Relaxed structures from a DFT study of interstitial Al at the Si core of the 90° Shockley partial in SiC (F-43m)

They can include metastable forms and reference structures, such as a clean host or a free molecule. Learned potentials proposed many of the starting structures, and made any amorphous part.

The defect in the dipole's cell (AlC288Si288, charge +1), relaxed in r2SCAN:
577
Lattice="15.0888 -15.1411 0.0158 16.9147 15.1411 -0.0209 0 0 12.3218" pbc="T T T"
C 15.701 -12.927 0.012
Si 17.449 -12.283 0.015
C 12.053 -10.416 0.012
Si 13.836 -9.78 0.01
C 8.441 -7.869 0.023
C 13.825 -7.884 0.006
Si 10.252 -7.256 0.009
C 15.651 -5.364 0.003
C 20.927 -5.383 0.003
Si 22.698 -4.789 0.02
C 22.753 -2.903 0.022
C 27.835 -2.919 0.008
C 12.24 -2.83 0
Si 2.811 -2.197 0.035
Si 14.071 -2.19 0
Si 9.242 -1.641 0.015
C 2.595 -0.309 0.038
Si 0.791 0.323 0.009
Si 6.058 0.342 0.026
C 16.285 2.211 -0.005
C 27.264 2.159 0.007
Si 18.081 2.838 -0.007
Si 29.039 2.827 -0.004
C 18.147 4.727 0
C 23.547 4.684 0.031
C 12.86 4.752 0.002
Si 19.938 5.34 0.007
Si 25.348 5.327 0.007
Si 14.622 5.37 0
C 9.335 7.238 -0.005
C 14.625 7.249 0.005
C 19.943 7.233 0.005
Si 11.098 7.848 0.017
Si 16.385 7.88 0.001
Si 21.72 7.852 0.019
C 11.074 9.711 0.046
C 21.654 9.737 0.013
C 16.343 9.768 -0.002
Si 12.817 10.352 0.006
Si 18.098 10.402 -0.001
C 17.989 12.291 -0.005
Si 14.456 12.906 -0.014
Si 6.467 -4.749 0.113
Si 10.881 0.386 0.126
Si 23.543 2.753 0.066
Si 24.52 -2.326 0.169
C 25.054 -0.501 0.606
Si 8.797 0.585 1.214
C 26.586 -0.494 1.318
C 13.047 -12.936 1.549
C 14.736 -10.407 1.549
C 20.029 -10.373 1.529
Si 16.504 -9.772 1.548
C 11.132 -7.89 1.55
C 16.491 -7.887 1.544
C 21.772 -7.883 1.536
Si 12.936 -7.257 1.549
Si 18.263 -7.253 1.542
Si 23.543 -7.296 1.547
C 12.976 -5.355 1.549
C 18.295 -5.372 1.541
Si 20.069 -4.755 1.543
Si 9.368 -4.667 1.515
Si 14.785 -4.728 1.545
C 20.155 -2.871 1.537
C 9.507 -2.779 1.509
C 14.898 -2.836 1.547
Si 16.713 -2.203 1.537
Si 11.406 -2.148 1.544
C 22.175 -0.383 1.488
C 16.949 -0.318 1.523
Si 18.77 0.309 1.496
Si 30.162 0.311 1.515
C 3.255 2.226 1.534
C 13.652 2.221 1.535
C 18.965 2.198 1.527
C 8.424 2.366 1.48
Si 15.427 2.85 1.535
Si 20.795 2.8 1.534
Si 4.979 2.899 1.517
Si 10.206 2.934 1.508
C 15.492 4.735 1.54
C 20.843 4.705 1.544
C 26.241 4.67 1.541
C 10.218 4.787 1.531
Si 6.693 5.404 1.506
Si 11.986 5.376 1.539
Si 17.268 5.363 1.54
C 17.278 7.254 1.542
Si 13.738 7.868 1.546
Si 19.052 7.881 1.545
C 13.702 9.746 1.549
C 19.01 9.779 1.544
Si 15.445 10.391 1.54
C 15.351 12.277 1.529
Si 17.081 12.928 1.534
C 16.874 14.82 1.524
Si 14.808 -12.296 1.553
Si 11.132 -9.808 1.554
Si 7.533 -7.24 1.57
C 23.539 -5.448 1.557
C 7.53 -5.302 1.558
Si 25.286 -4.841 1.624
C 3.778 -2.817 1.574
Si 21.927 -2.274 1.552
Si 26.958 -2.331 1.556
Si 5.565 -2.151 1.581
C 5.326 -0.265 1.617
C 11.786 -0.305 1.596
Si 3.467 0.344 1.568
Si 13.514 0.335 1.553
Si 26.265 2.725 1.553
Si 22.648 5.32 1.573
C 11.982 7.239 1.554
C 22.657 7.245 1.554
Si 20.773 10.425 1.557
C 25.259 -2.997 1.714
C 24.384 2.108 1.657
Si 23.92 0.23 1.87
C 9.092 -0.276 2.895
Si 8.612 -2.107 3.007
C 29.269 -0.337 3.014
Si 21.345 0.266 3.018
Si 27.395 0.264 2.965
Si 7.565 2.967 3.024
C 7.572 4.813 3.047
C 15.71 -12.927 3.091
Si 17.459 -12.287 3.094
C 12.049 -10.423 3.09
C 17.393 -10.405 3.087
Si 13.834 -9.785 3.088
Si 19.148 -9.764 3.08
C 8.439 -7.884 3.1
C 13.825 -7.89 3.086
C 19.131 -7.892 3.081
Si 15.611 -7.258 3.084
Si 20.894 -7.274 3.078
Si 10.239 -7.236 3.087
C 15.652 -5.369 3.082
C 20.903 -5.418 3.082
C 10.26 -5.314 3.069
Si 22.668 -4.847 3.09
Si 12.093 -4.707 3.088
Si 17.439 -4.737 3.08
Si 6.638 -4.635 3.108
C 22.676 -3.021 3.088
C 17.547 -2.85 3.077
C 27.838 -2.905 3.104
C 12.208 -2.814 3.109
C 6.639 -2.678 3.084
Si 2.837 -2.199 3.102
Si 14.053 -2.19 3.093
Si 19.335 -2.225 3.075
C 2.614 -0.308 3.093
C 14.313 -0.308 3.105
C 19.554 -0.336 3.054
Si 0.811 0.323 3.075
Si 16.116 0.323 3.081
Si 10.874 0.351 3.07
C 11.014 2.237 3.051
C 16.289 2.211 3.073
C 21.661 2.155 3.096
C 27.239 2.164 3.066
C 5.816 2.348 3.072
Si 18.088 2.839 3.071
Si 29.028 2.817 3.063
Si 12.791 2.853 3.068
C 12.843 4.733 3.08
C 18.157 4.733 3.077
C 23.544 4.68 3.131
Si 25.348 5.325 3.09
Si 9.341 5.396 3.068
Si 14.614 5.36 3.079
Si 19.951 5.353 3.083
C 9.334 7.249 3.079
C 14.62 7.242 3.085
C 19.968 7.262 3.082
Si 11.102 7.844 3.099
Si 16.384 7.878 3.082
Si 21.759 7.9 3.09
C 11.084 9.696 3.128
C 16.343 9.767 3.081
C 21.747 9.827 3.081
Si 12.817 10.356 3.095
Si 18.1 10.404 3.082
C 18.002 12.294 3.075
Si 14.45 12.915 3.06
Si 6.01 0.499 3.219
Si 23.531 2.753 3.187
Si 24.355 -2.35 3.266
C 23.845 -0.514 3.73
Si 8.103 0.511 4.25
C 22.309 -0.503 4.404
C 26.729 -0.38 4.55
C 8.434 2.32 4.548
C 13.033 -12.939 4.624
Si 14.803 -12.302 4.629
C 14.732 -10.412 4.629
C 20.026 -10.366 4.631
Si 11.149 -9.785 4.631
Si 16.502 -9.777 4.627
C 11.141 -7.877 4.624
C 16.489 -7.891 4.624
C 21.773 -7.878 4.621
Si 12.939 -7.253 4.625
Si 18.26 -7.258 4.621
Si 23.543 -7.285 4.634
Si 7.538 -7.234 4.64
C 12.979 -5.359 4.62
C 18.291 -5.38 4.621
C 23.54 -5.431 4.642
C 7.546 -5.299 4.637
Si 20.064 -4.768 4.62
Si 9.367 -4.662 4.614
Si 14.787 -4.731 4.621
C 20.141 -2.895 4.618
C 3.797 -2.833 4.631
C 14.911 -2.844 4.621
C 9.407 -2.734 4.609
Si 21.91 -2.331 4.61
Si 26.951 -2.274 4.633
Si 16.717 -2.205 4.618
Si 5.564 -2.142 4.631
Si 11.317 -2.15 4.641
C 16.952 -0.32 4.616
Si 13.449 0.341 4.636
Si 18.752 0.314 4.599
Si 30.143 0.308 4.573
C 3.249 2.226 4.625
C 13.639 2.222 4.614
C 18.953 2.205 4.614
Si 15.426 2.846 4.612
Si 20.777 2.817 4.62
Si 26.335 2.805 4.639
Si 4.973 2.908 4.622
Si 10.195 2.902 4.589
C 15.491 4.734 4.619
C 20.838 4.72 4.628
C 26.277 4.712 4.624
C 10.212 4.766 4.604
Si 6.694 5.407 4.595
Si 11.981 5.368 4.622
Si 17.271 5.363 4.618
C 11.981 7.233 4.636
C 17.282 7.254 4.621
C 22.66 7.26 4.634
Si 13.739 7.865 4.626
Si 19.059 7.884 4.622
C 13.705 9.739 4.629
C 19.025 9.779 4.618
Si 15.447 10.395 4.619
Si 20.799 10.421 4.619
C 15.355 12.285 4.607
Si 17.092 12.931 4.608
C 16.88 14.824 4.588
Si 25.295 -4.829 4.682
C 25.272 -2.976 4.739
C 5.159 -0.285 4.689
C 11.583 -0.267 4.681
Si 3.411 0.336 4.651
C 24.555 2.141 4.742
Si 22.643 5.338 4.651
Si 24.985 0.257 4.955
C 7.827 -0.282 5.968
Si 21.519 0.258 6.046
C 10.276 -5.328 6.145
C 12.221 -2.825 6.148
Si 19.348 -2.222 6.15
Si 8.325 -2.127 6.066
C 19.645 -0.338 6.098
C 29.352 -0.339 6.128
Si 16.108 0.324 6.145
Si 27.56 0.263 6.083
C 21.693 2.158 6.137
C 5.872 2.253 6.148
C 11.075 2.35 6.145
Si 7.586 2.938 6.1
C 7.574 4.791 6.126
Si 9.341 5.388 6.143
Si 14.454 12.907 6.144
C 15.704 -12.928 6.173
Si 17.452 -12.286 6.174
C 12.053 -10.417 6.171
C 17.392 -10.4 6.169
Si 13.836 -9.781 6.17
Si 19.145 -9.745 6.163
C 8.442 -7.88 6.18
C 13.826 -7.887 6.166
C 19.136 -7.873 6.163
Si 15.612 -7.257 6.164
Si 20.904 -7.253 6.161
Si 10.244 -7.244 6.161
C 15.653 -5.367 6.162
C 20.926 -5.382 6.165
Si 22.698 -4.788 6.181
Si 6.592 -4.694 6.166
Si 12.105 -4.716 6.155
Si 17.441 -4.736 6.16
C 22.753 -2.903 6.183
C 27.833 -2.918 6.168
C 6.527 -2.802 6.187
C 17.554 -2.847 6.157
Si 2.861 -2.193 6.175
Si 14.063 -2.196 6.153
C 2.609 -0.309 6.198
C 14.309 -0.313 6.153
Si 0.8 0.322 6.168
Si 6.05 0.362 6.182
C 16.284 2.212 6.154
C 27.263 2.16 6.169
Si 18.084 2.842 6.152
Si 23.543 2.754 6.226
Si 29.039 2.827 6.156
Si 12.829 2.901 6.153
C 18.153 4.734 6.16
C 23.548 4.684 6.191
C 12.866 4.765 6.162
Si 25.349 5.329 6.167
Si 14.627 5.377 6.161
Si 19.947 5.353 6.166
C 9.335 7.24 6.155
C 14.63 7.254 6.166
C 19.962 7.254 6.165
Si 11.098 7.85 6.178
Si 16.392 7.886 6.161
Si 21.748 7.885 6.169
C 11.074 9.713 6.207
C 16.352 9.774 6.159
C 21.724 9.791 6.163
Si 12.816 10.353 6.166
Si 18.112 10.409 6.155
C 18.019 12.298 6.151
Si 24.52 -2.326 6.33
Si 10.931 0.506 6.28
C 25.054 -0.501 6.767
Si 8.833 0.528 7.306
C 26.585 -0.493 7.479
C 9.454 -2.735 7.56
C 22.175 -0.382 7.649
C 8.451 2.325 7.623
C 13.047 -12.936 7.709
Si 14.808 -12.296 7.712
C 14.736 -10.408 7.71
C 20.028 -10.371 7.692
Si 11.133 -9.81 7.712
Si 16.504 -9.772 7.708
C 11.134 -7.891 7.703
C 16.492 -7.887 7.705
C 21.772 -7.883 7.696
Si 12.938 -7.257 7.706
Si 18.263 -7.253 7.703
Si 23.543 -7.296 7.709
Si 7.542 -7.241 7.717
C 12.98 -5.354 7.7
C 18.296 -5.372 7.702
C 23.538 -5.448 7.718
C 7.552 -5.299 7.704
Si 20.07 -4.754 7.704
Si 9.38 -4.665 7.657
Si 14.789 -4.729 7.7
C 20.155 -2.87 7.698
C 3.814 -2.814 7.731
C 14.903 -2.838 7.698
Si 21.928 -2.273 7.713
Si 26.957 -2.331 7.716
Si 16.717 -2.203 7.693
Si 5.591 -2.135 7.736
Si 11.405 -2.137 7.669
C 11.778 -0.289 7.731
C 16.955 -0.317 7.678
Si 3.467 0.345 7.73
Si 13.527 0.335 7.709
Si 18.774 0.311 7.654
Si 30.162 0.312 7.673
C 3.257 2.227 7.698
C 13.655 2.224 7.695
C 18.967 2.2 7.686
Si 26.265 2.727 7.715
Si 20.797 2.803 7.693
Si 4.979 2.902 7.68
Si 15.433 2.851 7.697
Si 10.207 2.956 7.678
C 15.495 4.738 7.701
C 20.846 4.71 7.704
C 26.241 4.673 7.704
C 10.218 4.799 7.694
Si 22.651 5.324 7.729
Si 6.693 5.404 7.666
Si 11.988 5.382 7.702
Si 17.273 5.367 7.7
C 11.983 7.243 7.715
C 17.284 7.259 7.702
C 22.663 7.254 7.714
Si 13.74 7.872 7.707
Si 19.061 7.887 7.702
C 13.703 9.748 7.709
C 19.027 9.786 7.7
Si 15.447 10.393 7.697
Si 20.798 10.429 7.693
C 15.351 12.279 7.683
Si 17.081 12.93 7.681
C 16.875 14.821 7.68
Si 25.286 -4.841 7.785
C 5.336 -0.262 7.785
C 24.384 2.109 7.818
C 25.258 -2.997 7.875
Si 23.921 0.231 8.031
Si 8.775 -2.016 9.075
C 9.133 -0.228 9.054
Si 27.394 0.264 9.125
C 17.391 -10.403 9.248
Si 13.834 -9.784 9.248
Si 19.147 -9.762 9.242
C 13.825 -7.889 9.245
C 19.131 -7.891 9.242
Si 10.252 -7.25 9.238
Si 15.612 -7.257 9.244
Si 20.894 -7.274 9.239
C 15.653 -5.367 9.241
C 20.903 -5.418 9.244
C 10.288 -5.32 9.206
Si 6.602 -4.694 9.202
Si 12.121 -4.699 9.238
Si 17.44 -4.735 9.241
C 22.676 -3.021 9.249
C 12.206 -2.799 9.246
C 17.547 -2.848 9.237
Si 2.803 -2.196 9.237
Si 14.068 -2.183 9.24
Si 19.335 -2.223 9.235
C 19.555 -0.335 9.214
C 29.269 -0.336 9.173
Si 0.804 0.325 9.233
Si 16.129 0.325 9.237
Si 21.346 0.267 9.178
Si 10.927 0.382 9.238
C 16.295 2.213 9.234
C 27.239 2.165 9.228
C 5.822 2.343 9.231
C 11.026 2.255 9.211
Si 18.092 2.84 9.231
Si 29.028 2.817 9.223
Si 12.802 2.864 9.233
Si 7.578 2.956 9.172
C 12.847 4.739 9.24
C 18.158 4.734 9.239
C 7.575 4.804 9.2
Si 9.341 5.397 9.233
Si 14.617 5.363 9.241
Si 19.952 5.352 9.244
C 9.334 7.25 9.241
C 14.621 7.244 9.244
C 19.968 7.26 9.244
Si 16.384 7.879 9.241
Si 21.755 7.889 9.248
C 16.342 9.766 9.238
C 21.736 9.82 9.243
Si 18.098 10.402 9.234
C 17.984 12.291 9.218
Si 14.45 12.915 9.217
C 15.707 -12.926 9.251
Si 17.456 -12.284 9.254
C 12.049 -10.423 9.25
C 8.439 -7.863 9.268
Si 22.668 -4.847 9.251
C 27.838 -2.905 9.263
C 6.622 -2.686 9.31
C 2.606 -0.306 9.251
C 14.333 -0.305 9.255
C 21.662 2.158 9.257
Si 23.532 2.754 9.347
C 23.545 4.685 9.292
Si 25.349 5.327 9.254
Si 11.102 7.844 9.261
C 11.083 9.697 9.289
Si 12.816 10.356 9.255
Si 24.355 -2.35 9.427
Si 6.012 0.498 9.385
C 23.845 -0.514 9.892
Si 8.116 0.535 10.421
C 22.308 -0.503 10.565
C 9.49 -2.767 10.7
C 26.73 -0.381 10.71
Si 30.141 0.308 10.733
C 8.438 2.335 10.704
C 16.876 14.823 10.748
C 13.032 -12.939 10.785
Si 14.801 -12.301 10.791
C 14.732 -10.41 10.79
C 20.027 -10.369 10.791
Si 11.151 -9.787 10.792
Si 16.501 -9.775 10.788
C 11.143 -7.876 10.784
C 16.488 -7.889 10.786
C 21.774 -7.88 10.779
Si 12.944 -7.251 10.784
Si 18.26 -7.257 10.782
Si 23.543 -7.286 10.797
Si 7.538 -7.24 10.817
C 12.984 -5.353 10.778
C 18.29 -5.378 10.782
C 23.54 -5.431 10.804
C 7.542 -5.209 10.82
Si 20.063 -4.768 10.782
Si 25.295 -4.829 10.844
Si 9.48 -4.741 10.765
Si 14.792 -4.727 10.782
C 20.14 -2.894 10.779
C 3.681 -2.848 10.775
C 14.908 -2.839 10.779
Si 21.909 -2.33 10.771
Si 26.952 -2.274 10.794
Si 16.718 -2.202 10.777
Si 5.348 -2.112 10.838
Si 11.407 -2.103 10.818
C 16.955 -0.317 10.778
C 11.659 -0.235 10.812
Si 3.385 0.349 10.813
Si 18.753 0.315 10.761
Si 13.483 0.36 10.788
C 3.244 2.233 10.785
C 13.653 2.231 10.773
C 18.955 2.205 10.776
Si 20.778 2.817 10.782
Si 26.336 2.804 10.8
Si 4.974 2.905 10.783
Si 10.205 2.896 10.762
Si 15.431 2.851 10.775
C 15.492 4.735 10.779
C 20.839 4.721 10.789
C 26.277 4.715 10.786
C 10.213 4.763 10.767
Si 22.646 5.335 10.813
Si 6.694 5.403 10.752
Si 11.981 5.366 10.786
Si 17.269 5.36 10.78
C 11.98 7.232 10.797
C 17.276 7.25 10.781
C 22.66 7.27 10.798
Si 13.738 7.863 10.787
Si 19.049 7.873 10.784
C 13.704 9.738 10.788
C 19.006 9.767 10.776
Si 15.445 10.392 10.777
Si 20.766 10.405 10.783
C 15.35 12.283 10.764
Si 17.081 12.931 10.764
C 25.273 -2.977 10.9
C 5.132 -0.272 10.851
C 24.556 2.142 10.903
Al 7.597 -3.081 11.014
Si 24.986 0.256 11.116
C 7.857 -0.27 12.129
Si 21.518 0.257 12.208
Si 27.561 0.262 12.245
C 17.391 -10.399 12.33
Si 19.146 -9.746 12.323
C 19.136 -7.873 12.323
Si 15.612 -7.255 12.327
Si 20.905 -7.255 12.321
C 10.293 -5.338 12.319
Si 12.126 -4.713 12.324
Si 17.44 -4.734 12.323
C 6.268 -2.871 12.32
C 17.549 -2.846 12.32
Si 19.346 -2.221 12.312
C 14.314 -0.308 12.317
C 19.643 -0.339 12.261
C 29.353 -0.34 12.29
Si 16.108 0.325 12.309
C 5.872 2.241 12.304
C 21.693 2.157 12.299
C 11.064 2.294 12.302
Si 7.579 2.945 12.26
Si 12.813 2.879 12.313
C 7.572 4.795 12.284
Si 9.343 5.384 12.305
